First-principles data

Q: What does HSEsol give for In substituting for Mg in MgZrPtPd (F-43m) (1 in 8)?
A: The density of states within about 0.4 eV of the Fermi level is 0.472 states/eV per atom.

Task: estimate the SOGGA result for tetragonal Ru12Al2Ga (I4/m, No. 87).
Answer: density of states within about 0.4 eV of the Fermi level 1.142 states/eV per atom and energy of mixing from Ru4Ga and Ru4Al in the I4/m structure -1.139 meV/atom

Task: estimate the DFT (PBEsol) result for neutral antisite Ir on the Cr sublattice in tetragonal CrIr2Rh (P4/mmm, No. 123) (periodic cell with 32 atoms).
Answer: density of states within about 0.4 eV of the Fermi level 0.877 states/eV per atom, spin polarisation near the Fermi level 22.82 %, net spin moment of the cell 7.546 μB and largest spin moment on one atom 1.646 μB

Task: estimate the HSEsol result for SnSi3C2Ge2 (Pm).
Answer: density of states within about 0.4 eV of the Fermi level 0.042 states/eV per atom

Q: What does HSE06 hybrid DFT give for a substitutional Cu impurity at the Mg site in tetragonal MgTiZn (P4/nmm, No. 129) (1 of 8 replaced)?
A: The density of states within about 0.4 eV of the Fermi level is 0.461 states/eV per atom.

Q: What does r2SCAN+SOC give for tetragonal La2ScGe2 (P4/mbm, No. 127)?
A: The density of states within about 0.4 eV of the Fermi level is 0.747 states/eV per atom.

Q: What does MS2 give for tetragonal Zr4RuPd (P4/mmm, No. 123)?
A: The density of states within about 0.4 eV of the Fermi level is 0.784 states/eV per atom.

Q: What does HSE06+D3(BJ) give for a neutral Se vacancy defect (site 1 of 3) in triclinic TaW3S5Se3 (P1, No. 1) (periodic cell with 24 atoms)?
A: The density of states within about 0.4 eV of the Fermi level is 0.208 states/eV per atom.

Task: estimate the HISS result for a substitutional Zn impurity at the Ge site (4-fold site) in tetragonal Sc2Ni4GaGe3 (P-4m2, No. 115) (1 of 12 replaced).
Answer: density of states within about 0.4 eV of the Fermi level 0.452 states/eV per atom

Task: estimate the DFT (PBEsol) result for a neutral Ni vacancy defect (next to 4 Co, 4 Fe and 4 Pt) in orthorhombic Fe2CoPt3Ni2 (Pmmm, No. 47) (periodic cell with 32 atoms).
Answer: density of states within about 0.4 eV of the Fermi level 0.843 states/eV per atom, spin polarisation near the Fermi level -37.53 %, net spin moment of the cell 40.55 μB and largest spin moment on one atom 3.072 μB

Task: estimate the r2SCAN meta-GGA result for a neutral Ti-on-Zr antisite in HfZrTi2As2 (I4mm) (30-atom cell).
Answer: density of states within about 0.4 eV of the Fermi level 0.547 states/eV per atom

Q: What does optB86b-vdW give for neutral antisite Y on the Hf sublattice in tetragonal YHfGe (P4/nmm, No. 129) (periodic cell with 24 atoms)?
A: The density of states within about 0.4 eV of the Fermi level is 0.819 states/eV per atom.

Q: What does r2SCAN meta-GGA give for a neutral Sr interstitial in SrPtNiGa2 (P4/nmm) (30-atom cell)?
A: The density of states within about 0.4 eV of the Fermi level is 0.502 states/eV per atom.

Q: What does DFT (PBEsol) give for a substitutional Ni impurity at the Rh site in tetragonal RhPtCu6 (P4/mmm, No. 123) (1 of 4 replaced)?
A: The density of states within about 0.4 eV of the Fermi level is 0.690 states/eV per atom.

Q: What does rev-vdW-DF2 give for 1T-zirconium ditelluride (P-3m1, No. 164)?
A: The density of states within about 0.4 eV of the Fermi level is 0.305 states/eV per atom.

Task: estimate the HISS result for a substitutional P impurity at the Ge site in rhombohedral GeSi12C (R3m, No. 160) (1 of 4 replaced).
Answer: density of states within about 0.4 eV of the Fermi level 0.096 states/eV per atom

Q: What does r2SCAN meta-GGA give for a substitutional Zn impurity at the W site in tetragonal ditungsten boride (I4/mcm, No. 140) (1 of 16 replaced)?
A: The density of states within about 0.4 eV of the Fermi level is 0.454 states/eV per atom.

Task: estimate the rev-vdW-DF2 result for a substitutional Sb impurity at the Ta site (13-fold site) in tetragonal Ta2Se (P4/nmm, No. 129) (dopant: Sb, 12.5%) (remark: doubtful: the average over energy may be far from the value at the Fermi level itself, and can even change the other way).
Answer: density of states within about 0.4 eV of the Fermi level 0.526 states/eV per atom

Q: What does HSE06 hybrid DFT give for a substitutional Nb impurity at the Co site in cubic CoPt3 (Pm-3m, No. 221) (dopant: Nb, 25%)?
A: The density of states within about 0.4 eV of the Fermi level is 0.415 states/eV per atom, the spin polarisation near the Fermi level is -9.37 %, the net spin moment of the cell is 11.17 μB and the largest spin moment on one atom is 2.543 μB.

Task: estimate the DFT (PBEsol) result for tetragonal FeSb2O6 (P4_2/mnm, No. 136).
Answer: density of states within about 0.4 eV of the Fermi level 0.226 states/eV per atom, spin polarisation near the Fermi level -83.63 % and largest spin moment on one atom 3.587 μB

Q: What does HSEsol give for a neutral Pt vacancy in Zr2PtNiGe4 (Pm) (32-atom cell) (remark: doubtful: the cell, or its vacuum, may be too small for this result)?
A: The density of states within about 0.4 eV of the Fermi level is 0.438 states/eV per atom.

Task: estimate the TM result for tetragonal LaGa2Al2 (I4/mmm, No. 139).
Answer: density of states within about 0.4 eV of the Fermi level 0.438 states/eV per atom

Task: estimate the HSE06 hybrid DFT result for a neutral O vacancy defect (next to 1 V) in tetragonal VRuMo2O10 (P4, No. 75) (periodic cell with 28 atoms).
Answer: density of states within about 0.4 eV of the Fermi level 0.081 states/eV per atom and largest spin moment on one atom 1.459 μB

Task: estimate the DFT (PBEsol) result for tetragonal Zr4NbZn3 (P4/mmm, No. 123).
Answer: density of states within about 0.4 eV of the Fermi level 0.860 states/eV per atom, shear modulus (Hill average) 40.60 GPa, Young's modulus (Hill average) 109.2 GPa, elastic constant C11 148.0 GPa, elastic constant C12 114.2 GPa and elastic constant C13 98.63 GPa